According to PET-MAD-S 1.6 (machine-learned potential), Ti6CN5 [P-3m1] has a cell volume per atom of 9.7 Å³ per atom.
At the DFT-PBEsol level, In3Al3AsSb5 [Pmm2] shows a cell volume per atom of 30.6 Å³ per atom.
At the DFT-PBEsol level, AgCo2Pd [P2/m, #10] (spins alternating (001) planes) shows a net magnetization of 0.01 μB/atom.
At the DFT-PBEsol level, MgNd [P4/mmm] (+2% biaxial strain in the (001) plane, other dimensions held) shows a net magnetization of 0.00 μB/atom.